AlGa3As3Sb (Pmm2) | PET-MAD-S 1.6 (machine-learned potential) | formation energy -0.42 eV atom⁻¹
Zn2Sc3GaO8 (R-3m) | HSEsol | theoretical Eg 4.47 eV
CaCdBi4O12 (Pm) | AM05 | electron effective mass m* 0.62 m₀
LiSiNO (Pca2_1), neutral N-site vacancy (V(N)), 32-atom cell, μi = μi(pure element) | DFT (PBE) | formation enthalpy 5.28 eV
InGa3Al4N8 (P1) | SevenNet-l3i5+D3(BJ) (machine-learned potential) | formation energy -0.97 eV atom⁻¹
AlGaN2 (P3m1), Si on the Al site (Si(Al)) (site 3 of 3), 1/12 substitution | DFT (PBEsol) | unit-cell edge length a 3.148 Å | c-axis length 15.31 Å | doped-site bond distance d_avg, averaged over the 4 nearest neighbours 1.800 Å | change in average atomic volume 0.245 %
Li2AuGa (F-43m), Zn on the Ga site (Zn(Ga)), 1/8 substitution | DFT-LDA | electronic density of states near the Fermi level (within about 0.4 eV) 0.299 states/eV per atom
CoP, thin (001)-oriented layer, about 11 Å thick, with boron in place of the outermost phosphorus | DFT (PBE) | theoretical Eg 0.00 eV
(11-20)-oriented KCaCO3F surface (P-6m2), film thickness 5.2 Å | SevenNet-l3i5 (machine-learned potential) | E_surf 0.42 J m-2
Sn2Ge3S7Se3, nanosheet | rSCAN (remark: doubtful) | ionisation energy 6.33 eV
Ti2S3Se (P3m1), neutral S on the Se site (S(Se)), periodic cell with 24 atoms | PBE+D3(BJ) (remark: doubtful: the average over energy may be far from the value at the Fermi level itself, and can even change the other way) | electronic density of states near the Fermi level (within about 0.4 eV) 0.385 states/eV per atom
WSi2, thin (0001)-oriented layer, about 9 Å thick, with vanadium in place of the outermost tungsten | DFT (PBE) | net spin moment 0.16 μB per atom
GaB3P4 (P-43m) | DFT-LDA | directionally averaged hole effective mass (harmonic mean) 0.241 m₀
(1 0 0)-oriented CuGaS2 surface (Pmn2_1), film thickness 5.7 Å | PBE+D3 | electron affinity χ 4.34 eV
Cu2InAlO4 (C2/m), neutral H interstitial, under -0.5% of biaxial strain in the (001) plane (on the ordered crystal's own axes), 32-atom cell, from the pure elements | DFT (PBE) (remark: doubtful: it includes the strain energy of another functional's geometry) | formation enthalpy 0.73 eV
(10-10)-oriented α-GaF3 surface, film thickness 5.7 Å | DFT (PBEsol) (remark: doubtful) | E_surf 0.82 J m-2